Computed values

Within PET-MAD-S 1.6 (machine-learned potential), PdTl2Br4Cl2 (space group I4/mmm) is found to have a formation energy from the elements of -0.85 eV/atom.
monoclinic Pb1 S1 Se1 Sn1 (space group P2/m, #10) was studied in DFT-r2SCAN, where its theoretical E$_{gap}$ (HOMO-LUMO) equals 0.022 eV.